Simulation summary

r2SCAN+rVV10 predicts that a free-standing (110) slab of nonpolar orthorhombic (Pbcn) ZrO2 with 6 cation layers (indices defined for lattice constants 5.0, 5.6, 5.2 Å, nothing adsorbed, not allowed to lower its symmetry) (remark: this method missed its lab check; the Pbcn crystal isn't quite a minimum; keeps its phase only while its symmetry is held) has a Δd_1,2/d_bulk (cation layers counted from the surface, average of both surfaces) of 0.0 %, a Δd_2,3/d_bulk (cation layers counted from the surface, average of both surfaces) of -0.2 % and a Δd_3,4/d_bulk (cation layers counted from the surface, average of both surfaces) of 0.1 %.
r2SCAN predicts that Zr_Y-O_i in cubic Y2O3 (Ia-3, no. 206) (charge +1, on the Y site with 6 O at 2.25 to 2.33 Å, atom: Y with 7 O at 2.24 to 2.50 Å, 2.4 Å from the defect) has a ground-state partial charge on yttrium from Bader analysis of 2.22 e and a change in Y Bader charge relative to the perfect crystal of 0.02 e.
HSE06+D3(BJ)//r2SCAN+rVV10 predicts that a 4-atom Ag cluster on hydroxylated monoclinic HfO2(-111), with 2.3 terminal OH and 2.3 bridging OH per nm² (lowest form found, unreacted with the surface) (remark: the same calculation in r2SCAN+rVV10 missed its lab check) has a binding energy per atom relative to isolated adatoms (positive = bound) of 1.02 eV, a mean adsorption energy per atom relative to free atoms (positive = exothermic) of 1.75 eV and an energy to split into supported clusters of 2 and 2 atoms of 0.56 eV.
RPBE//rev-vdW-DF2 predicts that O2 dissociation (O2* → 2 O*) on Rh(211) with 2.8 preadsorbed CH2CHCH2 per nm² (supercell area of 1.07 nm²) has a forward activation barrier from the adsorbed reactant of 0.27 eV and a transition-state destabilisation relative to the clean surface, both energies referenced to the gas (positive = less stable) of 0.66 eV.
harmonic transition-state theory on r2SCAN+rVV10//rev-vdW-DF2 predicts that the reaction SiH2CH3* → CH3* + SiH2* on Mo/Si-terminated tetragonal MoSi2(110) (remark: the same calculation in rev-vdW-DF2 missed its lab check on barriers) has a decadic logarithm of the forward rate coefficient in s⁻¹ at 200 °C of 1.1, a decadic logarithm of the forward rate coefficient in s⁻¹ at 300 °C of 3.2, a decadic logarithm of the forward rate coefficient in s⁻¹ at 400 °C of 4.6 and a log10 of the reverse rate constant in s⁻¹ at 300 °C, per site at unit coverages of 4.7.
CCSD(T)//ωB97X-D3(BJ) gives the gas-phase ligand-exchange reaction SiHCl(CH2CH3)2 + Zn(C2H5)2 → SiH(CH2CH3)3 + Zn(C2H5)Cl (remark: not checked against measurements) an enthalpy of reaction at 298 K of -57.0 kJ mol⁻¹.
r2SCAN predicts that an extra Ir atom in borosilicate glass with four B to 15 Si (in charge state +2, E_F = (E_VBM + E_CBM)/2, averaged over the most favourable site per cell) (remark: not checked against measurements; the glass is a bond-switching model) has a solution energy with bulk iridium as the reference state of 8.01 eV and a solution energy relative to a free iridium atom of 0.90 eV.
PBE0-D3(BJ) on r2SCAN+rVV10 geometries gives the reaction Ge-O + HCl → Ge-Cl + H-O of one molecule with one Ge-O bond in GeO2 glass (one bond selected for low E_product, r = 1.74 Å, θ(Ge–O–Ge) = 136°, nearest neighbors of attacked Ge: 4 O, of leaving O: 2 Ge) (remark: the same calculation in r2SCAN+rVV10 missed its lab check on reaction energies; a learned potential made the glass; the attacked bond doesn't fully break) a reaction energy relative to the gas-phase molecule and the pristine glass (negative = exothermic) of -0.89 eV.
rev-vdW-DF2 gives a single Ge adatom on bare GaN(10-10) (remark: the same calculation in r2SCAN+rVV10 missed its lab check on barriers; the adatom is metastable, as it's lower once it enters or rearranges the surface; assumes that the spin changes freely along the path) an activation energy for adatom hopping along the easiest direction of 0.472 eV and a hopping diffusion barrier along the second easiest direction of 1.705 eV.
r2SCAN+rVV10 with HSE06 band edges gives the Li_i defect in stibnite Sb2S3 (dopant-favourable growth limit, μ_Li − μ_Li(elemental) = -2.11 eV) (remark: a lower state may be missing; not checked against measurements) an E_f(q = +1, E_F = E_VBM) of -0.61 eV and a defect formation energy with E_F halfway between the VBM and CBM of 0.30 eV.
r2SCAN ΔSCF gives B_C-Si_C in 4H-SiC (P6_3mc, no. 186) (4H polytype, charge -1, on the C site with 4 Si at 1.89 Å, atom: Si with 4 Si at 2.14 to 2.15 Å, part of the defect) (remark: such values missed their lab check; the frozen core may make Si's shifts 10 to 20% too large) a Si 2p BE shift referenced to the mean over Si sites in the pristine host of -3.61 eV, an initial-state Si 2p binding-energy shift with respect to the Si site average in the pristine crystal of -3.27 eV and a final-state relaxation contribution to the Si 2p BE shift from the perfect-lattice Si site average of -0.34 eV.
DD-PBE0 on HSE06 geometries predicts that the Hg_Ga defect in β-Ga2O3 (charge +1, spin 1, on the Ga site with 6 O at a mean 2.00 Å, about Cs symmetry, nucleus: O with 3 Ga at 1.89 to 2.13 Å and 1 Hg at 2.14 Å, 2.14 Å from the atom with the most spin) has a Fermi contact hyperfine coupling a_iso of ¹⁷O of -24.7 MHz, an A_dip(¹⁷O) (A∥ = A_iso + 2A_dip) of -23.5 MHz, a ¹⁷O C_Q of -4.64 MHz and a spin-up minus spin-down electron count in the atom's Voronoi cell of 0.273 electrons.